Computed values

interstitial F in amorphous InGaZnO4, at a site where it rests at charge -1 as a fluoride ion, with F bonded to In at 2.12 Å, Zn at 2.23 Å, In at 2.28 Å, Fermi level at the conduction band minimum, against ½F2
functional: HSE06
remark: a learned potential made the glass; not checked against measurements; one site in one model; includes a lasting rearrangement of the glass
formation energy (charge -1): -3.26 eV

CNH<sub>2</sub>(ads) on CoSi(100) with Co/Si termination
functional: rev-vdW-DF2
shortest bond from adsorbate C to surface Co: 1.82 Å
shortest bond from adsorbate C to surface Si: 1.87 Å
C-N bond length within the adsorbate: 1.32 Å
N-H bond length within the adsorbate: 1.02 Å

amorphous Ga-Zn oxide (Ga:Zn = 1:2), O atom (bonded to 1 Ga and 3 Zn; 2.92 Å from the defect) at interstitial H (charge -1; as a hydroxyl; nearest metals Zn at 2.3 Å, Zn at 2.4 Å, Ga at 2.6 Å, Ga at 2.6 Å and Ga at 2.9 Å)
functional: HSE06 on r2SCAN geometries
remark: such values missed their lab check; a learned potential made the glass; metals trap two of the electrons, and in HSE06 such forms are almost never as stable as charge +1
quadrupole coupling C_Q of ¹⁷O: -2.96 MHz

amorphous In-Ga-Zn oxide (In:Ga:Zn = 5:1:3), O vacancy (charge +1; the missing O was bonded to 3 In and 1 Zn; nearest metals Zn at 1.9 Å, In at 2.1 Å, In at 2.2 Å, In at 2.8 Å and Zn at 3.0 Å)
functional: LAK on r2SCAN geometries
remark: not checked against measurements; a learned potential made the glass; it may ionize in a larger cell; this form is never the stable one in HSE06
standard deviation of the whole ESR pattern from In, Ga and H hyperfine splittings: 155.8 mT
standard deviation of the whole ESR pattern from In, Ga and H hyperfine splittings (without the nucleus that adds most): 29.1 mT
participation ratio of the spin (as a share of a cell of about 170 atoms): 0.081

bare W(110), reacted SiH2Cl2 (split into SiH2 (on W) and 2 × Cl (on W)), coverage 0.88 per nm²
functional: r2SCAN on r2SCAN+rVV10 geometries
remark: other products may be lower
work function with the adsorbate: 4.49 eV

Si<sub>0.5</sub>Ge<sub>0.5</sub>(100)-(2×1) at 1 ML H coverage (one H on each dimer atom), band of the bend of GeH bonded to Ge and two Si (2 modes per cell) at the reacting site after the step Si-H* + MoO2Cl2 → Si-MoO2Cl* + HCl, lateral cell size 1.2 nm²
functional: r2SCAN+rVV10
remark: one random arrangement of the alloy; the product may have lower forms
harmonic wavenumber (intensity-weighted mean): 566 cm-1
harmonic wavenumber with D in place of H: 403 cm-1

gaseous GaCl2(OMe), name: dichloro(methoxo)gallium
functional: ωB97M-V//ωB97X-D3(BJ)
remark: not checked against measurements
vertical ionization energy: 10.80 eV
adiabatic ionization energy: 10.00 eV
vertical electron affinity: 0.07 eV
adiabatic electron affinity: 1.53 eV
anion vertical detachment energy: 3.09 eV

amorphous SiO2 between TiN(001) electrodes with 1.7 more O per nm², O atom (bonded to 2 Si at 1.62 to 1.71 Å with an angle of 96°; 2.6 Å from the defect's centre; 3.8 Å into the amorphous SiO2 from the electrode's outer plane) at interstitial O (2.0 Å into the amorphous SiO2 from the electrode's outer plane) in a stack
functional: r2SCAN ΔSCF
remark: atoms' shifts narrowly missed their lab check; one small model of the interface; the shift's zero is unsure by a few tenths of an eV
core-level O 1s binding-energy shift (relative to the mean line 3 to 5.5 Å from the metal in the amorphous SiO2 without the defect): -1.40 eV

Si-terminated tetragonal MoSi<sub>2</sub>(112) with one Mo atom 1.1 Å below the surface replaced by Ta
functional: r2SCAN+rVV10 on rescaled rev-vdW-DF2 geometries
remark: the same calculation in rev-vdW-DF2 missed its lab check on pure metals
substitution energy (Ta taken from solid Ta, Mo returned to solid Mo): 0.30 eV
segregation energy (from the like site 5.0 Å deep, negative if this site is favored): -0.27 eV

the gas-phase dissociative electron attachment e⁻ + CF3C≡CF → CF3CC + F⁻, parent molecule: tetrafluoropropyne
functional: PBE0-D3(BJ)//ωB97X-D3(BJ)
remark: not checked against measurements
thermochemical threshold energy at 0 K: 2.51 eV

CHNH(ads) → CH(ads) + NH(ads) on Mo<sub>5</sub>Si<sub>3</sub>(110) with Si termination
functional: RPBE//rev-vdW-DF2
activation barrier from the adsorbed reactant: 1.07 eV

the gas-phase dissociative ionization e⁻ + Se(NH2)(NEtMe) → Se(NH2)⁺ + NEtMe + 2 e⁻
functional: PBE0-D3(BJ)//ωB97X-D3(BJ)
remark: not checked against measurements
thermochemical threshold energy at 0 K: 10.42 eV

amorphous Si3N4 with 4.3 NH2 and 4.3 NH per nm², reaction [C6H4N3]* + MoCl5 → Cl* + [C6H4N3]MoCl4 at a full inhibitor layer of benzotriazole (bound by benzotriazole + NH2* → C6H4N3* + NH3; 3.4 per nm²), less one molecule per cell,, 1.16 nm² cell, gas at 10 Pa
functional: transition-state theory on optB88-vdW//r2SCAN+rVV10
remark: not checked against measurements; its edge-sharing tetrahedra may be unusually reactive; one patch of a glass that a learned potential made; the slab has a lower form; with estimated vibrations
log10 of the net rate per site in s⁻¹, ignoring competing reactions (250 °C): 1.4
log10 of the net rate per site in s⁻¹, ignoring competing reactions (400 °C): 0.8
log10 of the net rate per site in s⁻¹, ignoring competing reactions (550 °C): 0.3

COOH* on Al-terminated Al<sub>3</sub>Ti(110)
functional: optB88-vdW//rev-vdW-DF2
remark: the same calculation in rev-vdW-DF2 missed its lab check
formation energy (against H2O(g), CH4(g) and H2(g)): 1.28 eV

gas-phase dissociation RuMe4⁻ → RuMe3⁻ + CH3
functional: ωB97M-V//ωB97X-D3(BJ)
remark: not checked against measurements
dissociation energy at 0 K: 2.10 eV

H_N in free-standing monolayer h-BN
functional: HSE06
remark: such sites, shapes and spins missed their lab check
net spin moment (charge 0): 0.0 μB
distance from the H atom to its nearest neighbour, B (charge 0): 1.20 Å
Bader charge of the H atom (charge 0): -0.66 e
net spin moment (charge -1): 1 μB
distance from the H atom to its nearest neighbour, B (charge -1): 1.20 Å
Bader charge of the H atom (charge -1): -0.67 e